Calculated properties

Q: What does r2SCAN+rVV10 on rescaled r2SCAN geometries give for P trapped at a vacancy of Si in cobalt monosilicide (P2_13) (remark: not checked against measurements)?
A: The log10 of the vacancies per host atom needed to trap half of the P (100 °C) is -112.8, the log10 of the vacancies per host atom needed to trap half of the P (400 °C) is -62.5 and the log10 of the vacancies per host atom needed to trap half of the P (800 °C) is -39.2.